Computed values

tetragonal PbGeO4 in I4_1md by DFT (PBE) (remark: doubtful: the cell and its end members may not have kept one structure) => energy relative to the composition-weighted average of PbO2 and GeO2 in their P42/mnm forms 88.34 meV/atom